An O atom (bonded to 2 Ga and 1 Zn; 3.04 Å from the defect) at an O vacancy (charge +2; the missing O was bonded to 1 In, 1 Ga and 1 Zn; nearest metals Ga at 2.1 Å, Zn at 2.1 Å, In at 2.5 Å, Ga at 3.0 Å and Zn at 3.4 Å) in amorphous InGaZnO4 (a-InGaZnO4) was studied in r2SCAN (remark: such values missed their lab check; a learned potential made the glass), where its ¹⁷O quadrupole coupling constant (C_Q) equals 4.96 MHz and its electric field gradient asymmetry parameter equals 0.46.
deposition of solid Ru from gaseous Ru(PF3)5 and HCHO by Ru(PF3)5 + 15 HCHO → Ru + 15 CO + 5 PH3 + 15 HF, with all other species gaseous was studied in ωB97M-V with measured sublimation enthalpies (remark: this method missed its lab check), where its enthalpy of reaction at 298 K equals 9.96 eV.
wurtzite AlN doped with 16.7% La on the cation sites ((0001) film, biaxial strain ε = +1%, one Al40La8N48 quasirandom cell, lowest-lying unconstrained +P to −P path found, 48 f.u.) was studied in r²SCAN+rVV10 (remark: not checked against measurements), where its energy barrier to polarisation reversal, ΔEb equals 46.2 meV per formula unit.
Within r²SCAN-D4/SMD//B3LYP-D4, Mo–O bond cleavage in MoO2(OH)-OMoO2OH (a cluster model of MoO3) by H2O2 in aqueous solution with the reagent's O–O bond left intact (3 additional explicit H₂O, etchant at 1 mol L⁻¹, path starting with binding of the new group at the metal center) (remark: this method missed its lab check; includes the metal's uptake of water; the metal may hold too few waters; forms with a further bridge, which can be much lower, were left out) is found to have a Gibbs free energy of the reactant complex relative to the separated reactants at 25 °C of -11.0 kJ mol⁻¹, a free energy of intermediate 1 (bond not yet cleaved, new ligand other than water bound to the metal) at 25 °C with respect to the separated reactants of 8.8 kJ mol⁻¹, a ΔG(separated reactants → Int2) at 25 °C, with the bond still intact and a new ligand other than water on the metal of 4.3 kJ mol⁻¹, a relative Gibbs energy of TS3 (Mo-O scission, 25 °C, separated reactants = 0) of 23.9 kJ mol⁻¹ and a free energy of the product complex with respect to the isolated reactants at 25 °C of -3.8 kJ mol⁻¹.
Within r2SCAN, the C vacancy at the Si core of the basal 30° Shockley partial in SiC (P6_3mc) (4H polytype, Burgers vector 1/3⟨1-100⟩, line along ⟨11-20⟩, glide plane (0001), core structure: glide set, with its core atoms paired along the line, one defect per 12.3 Å of line) is found to have a separation between the most favourable binding site and the centre of the dislocation core in charge state 0 of 1.6 angstrom and an excess Voronoi volume, in the undecorated dislocation core, of the lowest-energy site for defect charge 0 of -2.2 %.
Within r2SCAN, an O vacancy near the interface of monoclinic HfO2(001) on amorphous SiO2 (5.9 Å into the monoclinic HfO2 from interface 2, at a site bonded to 3 Hf) (remark: one site in one model; one charge is only metastable; the same calculation in HSE06 missed its lab check) is found to have a -1/-2 transition energy with respect to the valence-band top of monoclinic HfO2 of 4.74 eV.
the In_Mo defect 1.5 Å beneath the Si-terminated (110) surface of Mo3Si (In shifts off the site during geometry optimization) was studied in rev-vdW-DF2 (remark: this method missed its lab check on pure metals), where its substitutional impurity formation energy (μ_In set by gaseous InH3 minus 3/2 H2, μ_Mo by bulk solid Mo) equals -0.77 eV and its impurity segregation energy, E(this site) − E(same site type 4.1 Å deep) equals -1.53 eV.
The Si-vacancy pair (Si_Al–V_Al) in AlN (charge -2, atom: Si with 4 N at 1.68 to 1.81 Å, part of the defect) was studied in HSE06 ΔSCF on r²SCAN geometries (remark: such values missed their lab check; the frozen core may make Si's shifts 10 to 20% too large), where its Si 2p BE shift referenced to the silicon-on-aluminum defect with charge +1 equals -1.77 eV.
Within DD-RSH-CAM, a Ni interstitial (Ni_i) in 3R-MoS2 (remark: a lower state may be missing; a charge may not be stable; this method missed its lab check on levels) is found to have a 0–0 transition energy for hole capture starting from charge state +1 of 0.89 eV and a relaxation energy for hole capture in charge state +1 of 1.06 eV.
An O atom (bonded to 4 Ga; 3.91 Å from the defect) at interstitial H (charge -1; as H on metal; nearest metals In at 1.9 Å, In at 2.0 Å, Zn at 2.8 Å, In at 2.9 Å and Ga at 3.2 Å) in amorphous In-Ga-Zn-O (In:Ga:Zn = 1:4:1) was studied in HSE06 on r²SCAN geometries (remark: such values missed their lab check; a learned potential made the glass; usually not the lowest form at this charge), where its ¹⁷O quadrupole coupling constant (C_Q) equals 4.26 MHz.
the aqueous cleavage of the Si-O bond of Si(CH3)(OH)2-OSi(OH)3 (a cluster model of a low-k organosilicate) by HF2⁻ (3 further explicit waters, etchant at 1 mol/L, an alternative to the lowest path found, associative path) was studied in r²SCAN-D4/SMD//B3LYP-D4 (remark: this method missed its lab check), where its overall free-energy barrier ΔG‡ (25 °C, largest climb from the reactants or any earlier minimum) equals 64.8 kJ mol⁻¹.
Within PBE0-D3(BJ)//ωB97X-D3(BJ), e + GaCl(PH3) → PH3 + GaCl+ + 2e (dissociative ionization, gas phase) (remark: not checked against measurements) is found to have a 0 K thermochemical limit for the reaction of 10.00 eV.
Within HSE06 on r²SCAN geometries, an In atom (neighbours O at 2.14, 2.18, 2.19, 2.20, 2.27 and 2.29 Å; nearest metal Ga at 3.02 Å; 3.91 Å from the defect) at an O vacancy (charge +1; the missing O was bonded to 2 In and 1 Ga; nearest metals In at 1.9 Å, Ga at 2.2 Å, In at 2.2 Å, Zn at 3.8 Å and In at 3.9 Å) in amorphous In-Ga-Zn-O (In:Ga:Zn = 2:1:1) (remark: a learned potential made the glass; this form is never the stable one in HSE06) is found to have a s-projected atomic spin population (PAW sphere) of -0.001 electrons, a p contribution to the atom's net spin in its projector augmented-wave (PAW) sphere of -0.001 electrons and a d-projected spin population within the atomic PAW sphere of 0.000 electrons.
Within rev-vdW-DF2//r²SCAN+rVV10, the reaction Hf* + F* + HCOOH(g) → Hf(HCOO)* + HF(g) at a top Hf atom (originally bonded to already come out onto the surface, 6.3 Å from its site, and has 6 F) on fluorinated m-HfO2(-111), F areal density 18.3 × 10¹⁴ cm⁻² (rebuilt surface, 1.31 nm² simulation cell) (remark: not checked against measurements; the surface has many rebuilt forms, and lower ones may exist; the surface is metastable, as it has a lower form) is found to have a reaction energy for uptake of the ligand of 0.07 eV.
Within PBEsol, a supported cluster of 4 molybdenum atoms on bare β-Mo2N(001) (best structure from the search, no reaction with the substrate) (remark: the same calculation in r2SCAN+rVV10 missed its lab check) is found to have an Eb/n relative to isolated adatoms (positive = attractive) of 0.83 eV, an E_form per atom (vs. bulk metal) of 1.42 eV and a mean adsorption energy per atom relative to free atoms (positive = exothermic) of 5.70 eV.
In the lab, Ge (Fd-3m) shows a defect level above the valence band of 0.12 eV (for Cr, 300 K, acceptor). Within HSE06, a substitutional Cr impurity (Cr_Ge) in Ge (remark: an unsure finite-size correction; spin-orbit coupling matters here, and is left out; less sure for a partly filled d or f shell; this method missed its lab check) is found to have a (0/1-) charge transition level above the VBM of 0.26 eV and a (0/1-) charge transition level below the CBM of 0.50 eV.